tetragonal Ni₂FeMn in #139 by WC -> calculated Eg 0.0 eV
NiTiGe half-Heusler by LDA -> formation enthalpy -0.8 eV atom⁻¹
tetragonal AlCuPt₂ in #123 by PET-OMAD-S (machine-learned potential) -> volume 14 Å³/atom
LaScLu2O6 in P3m1, 1 + 1 superlattice by PBE -> volume 13 Å³/atom
In2AlGaO6 in R3, 1 + 1 superlattice by PBE -> low-frequency dielectric constant 15
WS₂, nanosheet, 2L, parallel, top-layer S over bottom-layer W by rev-vdW-DF2 -> adhesion energy between the two layers 0.347 J/m^2
B₂S₂Te, nanosheet, bilayer, one layer rotated by 180°, S directly above B by PBE+D3(BJ) -> workfunction 3.7 eV
orthorhombic ZrSc₂As₂SeS in #47, superlattice with a 1 + 1 repeat by PBEsol -> mass density 4.916 g/cm³, average nearest-neighbour interatomic distance 2.630 Å, lattice parameter along the a axis 5.256 Å, lattice constant b 5.280 Å, unit-cell edge length c 5.380 Å, mean nearest-neighbour (NN) distance of sulfur for a coordination number of 4 2.634 Å
orthorhombic FeSb₂ in #58 by PBE -> largest single-site spin moment (m_max) 1.065 Bohr magnetons
ZnSnSe2 in Pm by PBEsol -> lattice parameter along the a axis 4.037 Å, lattice constant b 4.122 Å, unit-cell edge length c 6.455 Å, mass density 5.529 g/cm³, average nearest-neighbour interatomic distance 2.529 Å, angle β between the conventional lattice vectors a and c 107.0 degrees
Pb2SiGeC4 in P3m1, 1 + 1 superlattice by PET-OMat-S (machine-learned potential) -> Hill-averaged shear modulus GH 84.08 GPa, VRH Young's modulus 205.6 GPa, Γ-point frequency of the computational cell's topmost phonon branch 819.0 1/cm
CsKAl2F8 in P-4m2, 1 + 1 superlattice by rSCAN (remark: doubtful: it includes the strain energy of another functional's geometry) -> formation enthalpy -3.5 eV atom⁻¹